Computed values

Crystal; Functional; Remark; Barrier height ΦBn [eV]; Barrier height ΦBp [eV]
Mo2C/ZnSe(001) Schottky junction; r²SCAN with HSE06 band edges; "this method failed a lab check: a barrier's change between two contacts on one III–V crystal; this method failed a lab check: a barrier's change between two nitrides or other such compounds on Si or Ge"; 1.42; 0.869
FePt(001) on top of KCl(100); r²SCAN+rVV10 with HSE06 band edges; this method failed a lab check: a barrier's change between two metals on one substrate; 3.18; 3.41
hexagonal Co(0001) on top of cubic C(111); r²SCAN+rVV10 with HSE06 band edges; this method failed a lab check: a barrier's change between two metals on one substrate; 4.51; 0.794
Pt2Si(101) on top of InN(10-10); r²SCAN+rVV10 with HSE06 band edges; this method failed a lab check: a barrier's change between two metals on one substrate; -0.556; 1.24
Cu2SnTe3(010) on top of NaCl(100); r²SCAN+rVV10 with HSE06 band edges; this method failed a lab check: a barrier's change between two metals on one substrate; 3.64; 3.04
HfC/Ga2AsSb(110) Schottky junction; r²SCAN with HSE06 band edges; "this method failed a lab check: a barrier's change between two contacts on one III–V crystal; this method failed a lab check: a barrier's change between two nitrides or other such compounds on Si or Ge"; -0.106; 0.517
Pm-3m PrCd(110) on Fm-3m NaF(100); r²SCAN+rVV10 with HSE06 band edges; "this method failed a lab check: a barrier's change between two metals on one substrate; 4f levels left out"; 1.80; 7.03
Pd(110)/1L-ZrS3 contact; r²SCAN+rVV10 with HSE06 band edges; "the sheet didn't stay whole; this method failed a lab check: a barrier's change between two contacts, against spectra"; 0.492; 1.53
PrPt2(111) on top of BaMg2Sb2(0001); r²SCAN+rVV10 with HSE06 band edges; "this method failed a lab check: a barrier's change between two metals on one substrate; 4f levels left out"; 0.601; 0.565
SrHg(100) on top of NaCl(100); r²SCAN+rVV10 with HSE06 band edges; this method failed a lab check: a barrier's change between two metals on one substrate; 0.714; 5.97
LaCu2(10-10) on top of MgSb2O6(101); r²SCAN+rVV10 with HSE06 band edges; this method failed a lab check: a barrier's change between two metals on one substrate; -0.428; 3.70
MnSb(10-10) on top of cubic CuI(110); r²SCAN+rVV10 with HSE06 band edges; this method failed a lab check: a barrier's change between two metals on one substrate; 1.64; 0.920
PtGe2(101) on top of cubic C(110), lattice match 2; r²SCAN+rVV10 with HSE06 band edges; this method failed a lab check: a barrier's change between two metals on one substrate; 4.08; 1.23
Au(111) on top of SnS(100); r²SCAN+rVV10 with HSE06 band edges; this method failed a lab check: a barrier's change between two metals on one substrate; 0.713; 0.516
RuO2(110) on top of Na2PtO2(010); r²SCAN+rVV10 with HSE06 band edges; this method failed a lab check: a barrier's change between two metals on one substrate; 2.56; 0.627
Fddd TiGe2(111) on Fm-3m MgO(100); r²SCAN+rVV10 with HSE06 band edges; this method failed a lab check: a barrier's change between two metals on one substrate; 4.36; 2.33
NiAs(10-11) on top of AlN(10-10), lattice match 2; r²SCAN+rVV10 with HSE06 band edges; this method failed a lab check: a barrier's change between two metals on one substrate; 3.00; 2.65
CuAl2(110) on top of BiTaO4(010); r²SCAN+rVV10 with HSE06 band edges; this method failed a lab check: a barrier's change between two metals on one substrate; 1.51; 2.70
Ga(111) on top of LiH(100); r²SCAN+rVV10 with HSE06 band edges; this method failed a lab check: a barrier's change between two metals on one substrate; 1.58; 2.38
Fm-3m Au(111) on Fm-3m MgO(100), fit 2; r²SCAN+rVV10 with HSE06 band edges; this method failed a lab check: a barrier's change between two metals on one substrate; 4.44; 2.25
AuSn(10-11) on top of BaSnO3(100); r²SCAN+rVV10 with HSE06 band edges; this method failed a lab check: a barrier's change between two metals on one substrate; 0.0173; 2.57
P63/mmc Hf(0001) on P63mc GaN(0001)B, fit 3; r²SCAN+rVV10 with HSE06 band edges; this method failed a lab check: a barrier's change between two metals on one substrate; 0.235; 2.96
Mg(10-11) on top of MgO(100), lattice match 2; r²SCAN+rVV10 with HSE06 band edges; this method failed a lab check: a barrier's change between two metals on one substrate; 2.25; 4.45
Mo2N(001) on top of MgO(100), lattice match 2; r²SCAN+rVV10 with HSE06 band edges; this method failed a lab check: a barrier's change between two metals on one substrate; 2.84; 3.85